Simulation summary

| crystal | symmetry | case | method | remark | result |
|---|---|---|---|---|---|
| α-BeO | - | La replacing Be (La(Be)) | r2SCAN | this charge state isn't settled | distance from the La atom to its nearest neighbour, O (charge 0) 2.17 Å; displacement of the La atom from the lattice site (charge 0) 0.15 Å; distance from the La atom to its nearest neighbour, O (charge -1) 2.16 Å; displacement of the La atom from the lattice site (charge -1) 0.16 Å; distance from the La atom to its nearest neighbour, O (charge -2) 2.21 Å; displacement of the La atom from the lattice site (charge -2) 0.32 Å |
| rhombohedral YOF | R-3m | La on Y's site | r2SCAN | this charge state isn't settled | distance from the La atom to its nearest neighbour, O (charge +3) 2.31 Å; displacement of the La atom from the lattice site (charge +3) 0.44 Å; distance from the La atom to its nearest neighbour, O (charge +1) 2.32 Å; displacement of the La atom from the lattice site (charge +1) 0.04 Å; distance from the La atom to its nearest neighbour, O (charge -1) 2.36 Å; displacement of the La atom from the lattice site (charge -1) 0.07 Å |
| cassiterite (SnO2) | - | La replacing Sn (La(Sn)) | HSE06 | - | distance from the La atom to its nearest neighbour, O (charge +1) 2.19 Å; displacement of the La atom from the lattice site (charge +1) 0.57 Å; distance from the La atom to its nearest neighbour, O (charge 0) 2.25 Å; displacement of the La atom from the lattice site (charge 0) 0.34 Å; distance from the La atom to its nearest neighbour, O (charge -1) 2.27 Å; displacement of the La atom from the lattice site (charge -1) 0.25 Å |
| wurtzite ZnO | P63mc | La replacing Zn (La(Zn)) | HSE06 | - | distance from the La atom to its nearest neighbour, O (charge +1) 2.23 Å; displacement of the La atom from the lattice site (charge +1) 0.02 Å |